compound, symmetry, system, theory, frequency below which heat is carried in 100 nm grains (50%) [cm-1], frequency below which heat is carried in 100 nm grains (90%) [cm-1]
MgIrO4, Pnc2, at T = 300 K, r2SCAN, 106, 230